DFT results

formula & case & method & remark & result \\
\hline
Si$_{40}$C$_{44}$H$_{60}$ model of a-SiC:H at 42 at% H & reaction Si-C + CH3OH → Si-OCH3 + H-C of one molecule with one Si-C bond, in the product, for one typical 1.86 Å Si–C bond, with the attacked Si bonded to 1 H and 3 C and the leaving C to 4 Si at 95°, 104° and 109° to the bond & r²SCAN+rVV10 & the glass is a bond-switching model & distance between the attacked Si and the leaving C 2.99 Å; Si–O_mol distance at the attacked Si 1.65 Å; d(O_molecule–H_transferred) 2.15 Å; r(leaving C···transferred H) 1.08 Å \\
organosilicate glass (SiCOH) with one methyl group to three Si (modelled as Si30C10O55H30) & reaction Si-CH3 + H2S → Si-SH + CH4 of one molecule with one Si-CH3 bond, at one 1.84 Å bond picked as typical, with the attacked Si bonded to 3 O and 1 C, and the leaving C to 3 H and 1 Si at angles of 110°, 111° and 111° to the bond, with the molecule beside it, before it reacts & r²SCAN+rVV10 & the glass is a bond-switching model & distance between the attacked Si and the leaving C 1.84 Å; Si–S_mol distance at the attacked Si 5.67 Å; d(S_molecule–H_transferred) 1.34 Å; r(leaving C···transferred H) 3.19 Å \\
amorphous silicon oxycarbide with 9% C and no H (modelled as Si42C10O64) & reaction Si-C + HCl → Si-Cl + H-C of one molecule with one Si-C bond, at one 1.88 Å bond picked for a low transition state, with the attacked Si bonded to 2 O and 2 C, and the leaving C to 4 Si at angles of 87°, 109° and 139° to the bond, with the molecule beside it, before it reacts & r²SCAN+rVV10 & the glass is a bond-switching model & distance between the attacked Si and the leaving C 1.88 Å; Si–Cl_mol distance at the attacked Si 4.01 Å; d(Cl_molecule–H_transferred) 1.29 Å; r(leaving C···transferred H) 4.53 Å \\